Simulation summary

mBEEF run on Sc2BiO (space group P4/nmm), (001) surface, 8.3 Å film finished: work function = 3.3 eV
PET-OMat-S (machine-learned potential) run on ordered Ta0.5Nb1.5CN (space group No. 187), neutral V_{Nb} center (next to 3 C and 3 N), 32-atom simulation cell, with respect to the elemental phases finished: formation energy = 3.4 eV
r2SCAN-L run on InAl2As3 (space group No. 8) finished: electron effective mass = 0.10 m_e
DFT-PBEsol run on PdCu3 (space group No. 194), neutral V_{Cu} center, 24-atom supercell, Pd-rich conditions finished: formation energy = 1.2 eV